[LAK on r2SCAN geometries] non-crystalline Ga-Zn oxide of metal composition Ga:Zn = 5:1, Ga atom (bonded to 4 O; 3.99 Å from the defect) at interstitial H (charge -1; as a hydroxyl; nearest metals Zn at 2.4 Å, Ga at 2.4 Å, Ga at 2.9 Å, Ga at 3.1 Å and Ga at 3.6 Å) (remark: such values missed their lab check; a learned potential made the glass; metals trap two of the electrons, and in HSE06 such forms are almost never as stable as charge +1; includes a lasting rearrangement of the glass): C_Q(⁷¹Ga) = -18.7 MHz
[HSE06 on r2SCAN geometries] amorphous In-Ga-Zn-O (In:Ga:Zn = 3:1:1), Ga atom (bonded to 4 O; 3.86 Å from the defect) at interstitial H (charge -1; as H on metal; nearest metals Zn at 1.7 Å, In at 1.9 Å, In at 3.0 Å, In at 3.3 Å and Ga at 3.4 Å) (remark: such values missed their lab check; a learned potential made the glass; usually not the lowest form at this charge): C_Q(⁷¹Ga) = 20.9 MHz
[r2SCAN] a-InGaZnO4 (cooling rate 270 K/ps), Ga atom (bonded to 4 O at 1.83 to 1.92 Å), quenched structure 1, no defects (remark: such values missed their lab check; a learned potential made the glass): C_Q(⁷¹Ga) = 10.4 MHz, EFG asymmetry parameter η = 0.66
[HSE06 on r2SCAN geometries] non-crystalline In-Ga oxide of metal composition In:Ga = 2:1, Ga atom (bonded to 4 O; 3.61 Å from the defect) at an O vacancy (charge 0; the missing O was bonded to 1 In and 2 Ga; nearest metals In at 1.7 Å, Ga at 1.8 Å, Ga at 2.5 Å, Ga at 3.3 Å and In at 3.4 Å) (remark: such values missed their lab check; a learned potential made the glass; includes a lasting rearrangement of the glass; the sign means little, as η is near 1): C_Q(⁷¹Ga) = -17.1 MHz